First-principles data

formula & system & functional & remark & shortest bond length between an Al atom of the adsorbate and an Mo atom of the surface [Å] \\
\hline
AlH3(NMe3) adsorbed on bare Mo(110) & adsorbed as the whole molecule, 0.89 per square nanometre & vdW-DF2 & at best metastable, as a reacted form is lower in r2SCAN+rVV10 & 2.65 \\